Computed values

We ran LDA on Sc$_2$Ru$_3$Co (R-3m) and found that its elastic Debye temperature is 376.1 K. When Fe$_5$PtPd$_4$ (Cmmm) is calculated with MACE-MPA-0 (machine-learned potential), the volume is 14.0 Å³ per atom. We ran HSE06 on AgCd2GaS4 (Pm) (remark: doubtful: it includes the strain energy of another functional's geometry) and found that its formation energy is -0.59 eV per atom. We ran vdW-DF2 on C4H6S4 (P21/c) and found that its calculated smallest direct gap is 0.968 eV. We ran r2SCAN on La$_4$As$_2$SSe$_2$ (C2/m) (+2% uniaxial strain along [010]) and found that its density of states within about 0.2 eV of the Fermi level is 0.291 states/eV per atom, its energy relative to the unstrained cell is 2.098 meV/atom and its uniaxial stress, positive in tension is 1.234 GPa. When HfTiPtS$_6$ (P3m1) is calculated with r2SCAN+D3(BJ), the electron effective mass is 0.94 electron masses. We ran r2SCAN on LuPd$_4$ (I4/m) and found that its calculated band gap is 0.00 eV. We ran r2SCAN on MgAg$_2$SiSe$_4$ (I-42m) and found that its shear modulus (Hill average) is 15.11 GPa, its Young's modulus (Hill average) is 41.49 GPa, its elastic constant C11 is 67.53 GPa, its elastic constant C12 is 48.47 GPa and its elastic constant C13 is 46.88 GPa.